Simulation summary

At the r2SCAN+rVV10 level, AcPuTe2 in R-3m, rhombohedral shows a cell volume per atom of 34 A^3/atom.
At the r2SCAN+rVV10 level, Cl4In2Zn in P21/m, monoclinic shows a formation energy from the elements of -1.2 eV atom⁻¹.
At the r2SCAN+rVV10 level, BiS5SnSr2 in Cmc21, orthorhombic shows a cell volume per atom of 26 A^3/atom.
At the DFT-r2SCAN level, GaTiZr in P4/nmm, tetragonal shows a net magnetization of 0.3 μB/atom.